Calculations on orthorhombic YNiO3 with r²SCAN yield a volume per atom of 10.5 Å3/atom. With HSE06+D3, we obtain for CuSbS3 (space group P21/c) a net magnetization of 0.00 μB per atom. With r2SCAN+rVV10, we obtain for PdAsSe (space group P213) a degree of current spin polarization (negative when minority-spin dominated) of 0.00 %, a root-mean-square Fermi speed ⟨v_F²⟩^(1/2) of 4.16 10⁵ m/s, an ω_p,min over all directions of 3.61 eV, a ρλ of 17.3 10⁻¹⁶ Ω m², a product of bulk resistivity and mean free path along the most favourable axis of 17.3 10⁻¹⁶ Ω m² and a product of bulk resistivity and mean free path along the least favourable axis of 17.3 10⁻¹⁶ Ω m². With Boltzmann equation in r2SCAN, we obtain for benitoite-type BaSnSi3O9 a fraction of the phonon thermal conductivity carried by interband tunneling at 300 K (r2SCAN BTE) of 10.00 %, a max-to-min anisotropy ratio of the phonon thermal conductivity at 300 K from r²SCAN BTE calculations of 1.56, a lowest directional κ_L at 300 K (r2SCAN, phonon BTE) of 2.87 W/(m K), a mode-averaged phonon linewidth normalized by frequency at 300 K with the r2SCAN meta-GGA of 1.7 % and an isotropic average of the lattice thermal conductivity tensor at 300 K (Boltzmann transport, r2SCAN meta-GGA) of 3.41 W/(m K). Calculations on Sc5Se5S (space group C2/m) with Meep, on r2SCAN yield a polarization extinction ratio (PER) of the wire grid at 365 nm of 16.4 dB and a transmission of the wire grid at 365 nm of 72 %. Calculations on LaPd5 (space group P6/mmm) with r²SCAN yield a r2SCAN pairing gap variation over the Fermi surface, with spin-orbit correction if any of 77 %, a clean-limit London penetration depth (r2SCAN, with any spin-orbit correction) of 64 nm, a coherence length ξ of the defect-free superconductor from r2SCAN, with any correction for spin-orbit interaction of 110 nm, an electron–phonon coupling constant times mean square phonon energy of 79.4 meV² and a logarithmic moment ω_log of the Eliashberg spectral function at the r2SCAN level, after any spin-orbit correction of 8.1 meV. Calculations on Y4Al4O11 (space group P1) with DD-RSH-CAM with spin-orbit coupling yield a calculated bandgap of 3.43 eV. With r2SCAN+rVV10, we obtain for Al2CS (space group P-3m1) (temperature: 300) a c-axis lattice thermal conductivity at 300 K from the Boltzmann transport equation with r2SCAN of 3.80 W/(m K). Calculations on ZnBeO2 (space group I-42d) with r2SCANh yield a calculated minimum direct band gap of 4.34 eV, a ρ_calc of 4.96 g/cm3 and an energy above the convex hull of competing phases of 46 meV atom⁻¹. With HSE, we obtain for AlGeTe3 (space group R-3) a calculated minimum direct band gap of 1.79 eV. With r²SCAN, we obtain for Hf2CuGe4 (space group Cmcm) an intrinsic resistivity at 300 K of 26.2 uOhm cm. With r2SCAN with spin-orbit coupling, we obtain for HgGaSbTe (space group R3m) a signed inversion gap at the r2SCAN level (positive if normal, negative if inverted) of -0.43 eV. With r2SCAN+rVV10, we obtain for Ba2GaPbN (space group P21/m) (remark: without scattering by electrons; metallic, and in good metals electrons carry most of the heat; the lattice part leaves out scattering by electrons, so may be too high) a lattice thermal conductivity κ_a at 300 K from r2SCAN BTE calculations of 1.46 W/(m K), a r2SCAN lattice thermal conductivity κ_L in the b direction at 300 K from the phonon Boltzmann equation of 2.07 W/(m K), a c-axis lattice thermal conductivity at 300 K from the Boltzmann transport equation with r2SCAN of 1.11 W/(m K), an average lattice thermal conductivity κ_L at 300 K without isotope scattering (Boltzmann transport equation, r2SCAN) of 1.58 W/(m K) and a maximum directional lattice thermal conductivity at 300 K from the Boltzmann transport equation with r2SCAN of 2.07 W/(m K). Calculations on BaRh3Ga2 (space group P6/mmm) with r²SCAN yield a K_0 of 126 GPa. Calculations on Cu2TiO3 (space group Cmc21) with r²SCAN yield a maximum directional lattice thermal conductivity at 300 K from the Boltzmann transport equation with r2SCAN of 2.26 W/(m K). Calculations on the (11-24) face of Sc2Al (space group P63/mmc) with r²SCAN yield a surface formation energy of 1.43 J m-2. Calculations on SrAs2O6 (space group P-31m) with DD-r2SCANH with spin-orbit coupling yield a calculated bandgap of 7.21 eV. Calculations on BiInS3 (space group P21/m) with derived from AMSET without the carriers' screening of phonons (r2SCAN's bands fitted to HSE06's, with spin-orbit coupling), and from the phonons' Boltzmann equation (r2SCAN+rVV10) yield an n-type zT_max at 900 K with κ_lat extrapolated from 300 K of 0.341. Calculations on the (331) surface of Pd7Au (space group Fm-3m) with r²SCAN yield a surface formation energy of 1.67 J m-2. Calculations on RbCu2VS4 (space group Ama2) with r²SCAN yield a lattice thermal conductivity κ_a at 300 K from r2SCAN BTE calculations of 0.71 W/(m K), a r2SCAN lattice thermal conductivity κ_L in the b direction at 300 K from the phonon Boltzmann equation of 0.35 W/(m K), a c-axis lattice thermal conductivity at 300 K from the Boltzmann transport equation with r2SCAN of 1.31 W/(m K), a Λ at κ_cum/κ_L = 0.5 (r2SCAN phonon BTE, 300 K) of 12.7 nm, an average lattice thermal conductivity κ_L at 300 K without isotope scattering (Boltzmann transport equation, r2SCAN) of 0.80 W/(m K) and a fractional four-phonon contribution to the inverse lifetime of heat-carrying phonons at 300 K from Boltzmann transport theory at the r2SCAN level of 25.0 %. Calculations on Sc2O (space group I41/amd) (temperature: 1600) with PET-MAD, by classical dynamics yield a mean linear thermal expansion coefficient from 300 to 1600 K by molecular dynamics with a universal interatomic potential of 17.1 ×10⁻⁶ K⁻¹. With r²SCAN, we obtain for Sc2In2N (space group R-3m) a formation enthalpy of -1.05 eV/atom. Calculations on Al5As3S3 (space group Cm) with r2SCAN+rVV10 yield a shear modulus G of 34 GPa and an elastic modulus of 86 GPa. Calculations on kesterite Cu2ZnSiTe4 with HSE yield a calculated minimum direct band gap of 1.45 eV and a calculated energy gap including spin-orbit interaction of 1.05 eV. In the lab, Cu2ZnSiTe4 (stannite, I-42m) shows a band gap of 1.47 eV (300 K, direct). In the lab, Cu2ZnSiTe4 (tetragonal, I-42m) shows a band gap of 1.47 eV.